Calculated properties

compound & symmetry & system & theory & calculated bandgap energy [eV] \\
\hline
AlGa$_{5}$N$_{6}$ & P3m1 & - & DFT-HSE06 & 3.31 \\
ZnSrOTe & P6$_{3}$mc & - & evGW0@r²SCAN & 3.36 \\
AgCuN$_{2}$C$_{2}$O$_{2}$ & C2/m & - & DD-r²SCANH & 4.13 \\
trigonal ZnGeS2 & P3m1, no. 156 & in the ZnGeSe2 lattice & rev-vdW-DF2 & 1.25 \\
Hf2TiAl & P4/mmm & - & SCAN+rVV10 & 0.00 \\
AlB3N3Sb & Cm & - & DFT-HSE06 & 0.00 \\
Al$_{2}$GaNP$_{2}$ & Imm2 & 1.5 GPa & DFT-r2SCAN & 0.89 \\
Ti$_{3}$ZrS$_{7}$Se & P3m1 & with the lattice vectors of ZrSn$_{3}$S$_{7}$Se & DFT-HSE06 & 0.86 \\